amorphous In-Zn-O with In:Zn = 1:2, O atom (bonded to 2 In and 2 Zn; 2.74 Å from the defect) at an O vacancy holding two H (charge 0; as two H on metals; the missing O was bonded to 2 In and 1 Zn; nearest metals Zn at 1.8 Å, In at 1.9 Å, In at 2.4 Å, In at 3.1 Å and Zn at 3.6 Å); r2SCAN (remark: such values missed their lab check; a learned potential made the glass); C_Q(¹⁷O): -2.87 MHz; EFG asymmetry parameter η: 0.81
In-Ga-Zn oxide (amorphous, 1:4:1 metal atomic ratio), O atom (bonded to 1 In and 2 Ga; 2.75 Å from the defect) at an O vacancy holding one H (charge -1; as H on metal; the missing O was bonded to 1 In, 1 Ga and 1 Zn; nearest metals Ga at 1.7 Å, In at 2.0 Å, Zn at 2.2 Å, Ga at 3.2 Å and Ga at 3.7 Å); LAK on r2SCAN geometries (remark: such values missed their lab check; a learned potential made the glass; metals trap two of the electrons, and in HSE06 such forms are almost never as stable as charge +1); C_Q(¹⁷O): 5.54 MHz